| Formula | System | Functional | Remark | Energy of the substitutional Ag above the most stable state of Ag there [eV] | Energy of the pair of substitutional Ag and a vacancy on Cu sites above the most stable state of Ag there [eV] | Energy of the Ag interstitial or interstitialcy above the most stable state of Ag there [eV] |
|---|---|---|---|---|---|---|
| Ag transport along the coincidence interface of Cu(111) with β-Si3N4(0001) | coincidence-site match of 9:1 surface cells, θ = 0°, Si3N4 strain -0.3%, -0.3% | RPBE | the same calculation in r2SCAN missed its lab check; an idealized interface | 0.00 | 0.39 | 0.31 |